As₃Au₄Ba₂Ca₂P [#8]
functional: r²SCAN
lowest optical phonon at the zone centre (negative if imaginary): 48.43 cm⁻¹

CuAsS [P-3m1]
functional: MACE-MPA-0 (machine-learned potential)
lowest optical phonon at the zone centre (negative if imaginary): 48.94 cm⁻¹

magnesium lead tin sulfide MgPb₂SnS₄ [#10], uniaxial strain ∥ [100]: +1.2%
functional: PET-OMat-S (machine-learned potential)
lowest optical phonon at the zone centre (negative if imaginary): 32.34 cm⁻¹

Cu3AsSe4 [I-42m]
functional: r²SCAN
lowest optical phonon at the zone centre (negative if imaginary): 62.05 cm⁻¹

F [#87], pressurized to 2 GPa
functional: rVV10
lowest optical phonon at the zone centre (negative if imaginary): -88.63 cm⁻¹

vanadium telluride VTe₂ [#164]
functional: r2SCAN+rVV10
lowest optical phonon at the zone centre (negative if imaginary): 103.2 cm⁻¹

magnesium nitride Mg₃N₂ [#194], ε_biax = -1.5% in the (0001) plane
functional: SevenNet-0 (machine-learned potential)
lowest optical phonon at the zone centre (negative if imaginary): 121.6 cm⁻¹

Pd5Ag3 [Cmmm], +1.6% uniaxial strain along [010]
functional: r²SCAN
lowest optical phonon at the zone centre (negative if imaginary): 87.43 cm⁻¹

Sc₂ZnAl₃ intermetallic [#166], ε_biax = +1.5% in the (0001) plane
functional: HSE
lowest optical phonon at the zone centre (negative if imaginary): 113.2 cm⁻¹

BaPt₃ intermetallic [#166], uniaxial strain ∥ [112̄0]: -4.5%
functional: MACE-MPA-0 (machine-learned potential)
lowest optical phonon at the zone centre (negative if imaginary): 35.52 cm⁻¹

tantalum tungsten molybdenum phosphide TaWMo₂P₄ [#25]
functional: GGA-PBEsol
lowest optical phonon at the zone centre (negative if imaginary): 103.0 cm⁻¹
electron-phonon coupling constant λ: 0.298
electrons' mean free path at 300 K: 7.854 nm

SrPbC4N4S4 [C2], on the lattice of BaPbC4N4S4
functional: HSE
lowest optical phonon at the zone centre (negative if imaginary): 38.32 cm⁻¹

KAg2VO4 [I-42m]
functional: HSE
lowest optical phonon at the zone centre (negative if imaginary): 38.27 cm⁻¹

Cl₅H₂In [#1]
functional: r2SCAN+D3(BJ)
lowest optical phonon at the zone centre (negative if imaginary): 47.52 cm⁻¹

chalcopyrite AgInTe₂, pressurized to 2 GPa
functional: HISS
lowest optical phonon at the zone centre (negative if imaginary): 29.51 cm⁻¹

WVC2 [Amm2]
functional: GGA-PBEsol
lowest optical phonon at the zone centre (negative if imaginary): 166.0 cm⁻¹
electron-phonon coupling constant λ: 0.687
electrons' mean free path at 300 K: 2.751 nm